Computed values

D03 Fe3Ga (#225) was studied in PBEsol, where its DOS within ~0.2 eV of EF equals 0.832 states/eV per atom, its Fermi velocity averaged over the Fermi surface equals 2.601 10⁵ m/s, its degree of spin polarisation around EF equals -38.85 % and its max. atomic spin moment ms equals 2.378 Bohr magnetons. Measurements on it find an ordered moment of 1.5 μB (for Fe, 298 K, site A). A 2D sheet of monoclinic ZrTiSe3Te (#6) (3-layer) was studied in PBE+D3(BJ) (remark: doubtful: differences from other cells or methods may come from unequal k-meshes, smearings or other settings), where its DOS within ~0.2 eV of EF equals 0.263 states/eV per atom. Within PBEsol, the (110) face of cubic NbRu2Ti (#225) (4.4 Å thick film) (remark: doubtful) is found to have a DOS within ~0.2 eV of EF of 0.876 states/eV per atom. The (10-10) face of dhcp cobalt (6.5 Å thick film) was studied in PBE, where its DOS within ~0.2 eV of EF equals 1.123 states/eV per atom, its degree of spin polarisation around EF equals -76.48 % and its max. atomic spin moment ms equals 1.802 Bohr magnetons. monoclinic molybdenum diarsenide (#12) was studied in PBE, where its DOS within ~0.2 eV of EF equals 0.344 states/eV per atom. Within PBEsol, the (110) face of L10 PtFe (#123) (7.6 Å thick film) is found to have a DOS within ~0.2 eV of EF of 1.109 states/eV per atom, a degree of spin polarisation around EF of -50.26 % and a max. atomic spin moment ms of 3.053 Bohr magnetons. Within LDA, the (110) face of half-Heusler MnNiAs (4.0 Å thick film) is found to have a DOS within ~0.2 eV of EF of 0.650 states/eV per atom, a degree of spin polarisation around EF of 39.74 % and a max. atomic spin moment ms of 4.010 Bohr magnetons. Within PBEsol, the (110) surface of TiWRuCu (P4mm) (8.8 Å film) is found to have a DOS within ~0.2 eV of EF of 0.870 states/eV per atom.